formula	space group	theory	theoretical density [g/cm^3]	energy above the lowest-energy combination of other phases [meV/atom]	cohesive energy [eV atom⁻¹]	total density of states (TDOS) at E<sub>F</sub> [per eV per atom]
CuAu<sub>2</sub>TiSe<sub>4</sub>	R-3m, no. 166	r2SCAN+rVV10	8.35	224	3.77	0.59